Computed values

[PET-MAD-S 1.6 (machine-learned potential)] CaMgSb2 (space group Pmmn), neutral H interstitial, 32-atom cell, chemical potentials of the pure elements (remark: doubtful: the cells may differ in a second way, such as a distortion that only some of them made, so their differences needn't come from the stated change): ΔEf = 0.58 eV
[r²SCAN] MnNiSe2 (space group P-3m1), neutral Se on the Ni site, 36-atom cell, chemical potentials of the pure elements (remark: doubtful: the cell may not be fully relaxed): ΔEf = 2.45 eV
[MACE-MPA-0 (machine-learned potential)] Mg2PtGaO6 (space group R3), neutral O vacancy (site 2 of 2), 40-atom cell, chemical potentials of the pure elements: ΔEf = 1.80 eV
[GGA-PBEsol] Y3Fe2Ge7 (space group P2/m), neutral Fe vacancy, 24-atom cell, chemical potentials of the pure elements: ΔEf = 0.89 eV
[LDA] Ca3GeN3 (space group R-3), neutral N vacancy, 28-atom cell, chemical potentials of the pure elements (remark: doubtful: it includes the strain energy of another functional's geometry): ΔEf = 2.59 eV
[LDA] CsPbBiCl6 (space group P312), neutral interstitial Cs, 27-atom cell, chemical potentials of the pure elements (remark: doubtful: it includes the strain energy of another functional's geometry): ΔEf = -1.18 eV
[PET-OMat-S (machine-learned potential)] CoCuIn2 (space group P4/mmm), neutral In on the Cu site, 32-atom cell, chemical potentials of the pure elements (remark: doubtful: it relaxed to a cell whose proportions differ from the given one's by over 8%): ΔEf = 1.20 eV
[MACE-MPA-0 (machine-learned potential)] Y10Ga3Bi3 (space group P-62m), neutral Y vacancy (next to 2 Bi, 3 Ga and 10 Y), 32-atom cell, chemical potentials of the pure elements: ΔEf = 2.72 eV
[SevenNet-l3i5 (machine-learned potential)] Ti5Mo5Ge3Si3 (space group Cm), neutral Si vacancy (next to 1 Ge, 5 Mo and 3 Ti), 32-atom cell, from the pure elements: ΔEf = 2.35 eV
[PET-MAD-S 1.6 (machine-learned potential)] Ti3InS6 (space group R-3), neutral Ti interstitial, 40-atom cell, from the pure elements: ΔEf = -0.46 eV
[MS-PBEl] Ti5C4O (space group R-3m), neutral C vacancy (site 2 of 2), 40-atom cell, chemical potentials of the pure elements (remark: doubtful: it includes the strain energy of another functional's geometry): ΔEf = 0.80 eV
[r²SCAN] TaV5C6 (space group C2/m), neutral vanadium vacancy (site 3 of 3), 36-atom cell, chemical potentials of the pure elements: ΔEf = 4.67 eV
[N12] Ba3In2O4S2 (space group I4/mmm), neutral O vacancy, 33-atom cell, chemical potentials of the pure elements (remark: doubtful: it includes the strain energy of another functional's geometry): ΔEf = 2.93 eV
[GGA-PBEsol] MgHfPt14 (space group P4/mmm), neutral Pt vacancy (site 4 of 5), 32-atom cell, from the pure elements: ΔEf = 1.51 eV
[r²SCAN] Hg3Zn3S4Se2 (space group Pmm2), neutral S on the Se site (next to 4 Hg), 24-atom cell, chemical potentials of the pure elements: ΔEf = -0.03 eV
[r²SCAN+rVV10] Co6ZrSi4 (space group P-6m2), neutral Si vacancy (6-fold site), 33-atom cell, chemical potentials of the pure elements (remark: doubtful): ΔEf = 3.16 eV
[SG4] TiTa2Ru6Al3 (space group P-3m1), neutral Ru vacancy (next to 4 Al and 4 Ta), 36-atom cell, chemical potentials of the pure elements (remark: doubtful: it includes the strain energy of another functional's geometry): ΔEf = 2.97 eV
[HSE06+D3(BJ)] In3Ga5Se8 (space group P3m1), neutral Se vacancy (site 8 of 8), 64-atom cell, chemical potentials of the pure elements (remark: doubtful: it includes the strain energy of another functional's geometry): ΔEf = 2.52 eV
[r²SCAN] Cs2ScAgF6 (space group Fm-3m), neutral interstitial Ag, 40-atom cell, chemical potentials of the pure elements: ΔEf = 4.45 eV
[PET-OMAD-S (machine-learned potential)] TiNi2CuAl2 (space group Amm2), neutral B interstitial, 24-atom cell, chemical potentials of the pure elements: ΔEf = 1.33 eV
[GGA-PBEsol] Mg10LaPd2 (space group P-1), neutral Mg on the Pd site, 26-atom cell, chemical potentials of the pure elements (remark: doubtful: it relaxed to a cell whose proportions differ from the given one's by over 8%): ΔEf = 1.39 eV
[HSE] Y6RhIn2 (space group P-62m), neutral Xe interstitial, 27-atom cell, chemical potentials of the pure elements (remark: doubtful: it includes the strain energy of another functional's geometry): ΔEf = 4.32 eV
[r²SCAN] Sc2Al3N5 (space group Imm2), neutral Sc vacancy, 50-atom cell, chemical potentials of the pure elements: ΔEf = 9.18 eV
[HSE] Mn2O3 (space group Ia-3), neutral O vacancy, supercell of 40 atoms, under oxygen-rich conditions (remark: doubtful: it includes the strain energy of another functional's geometry): ΔEf = 2.20 eV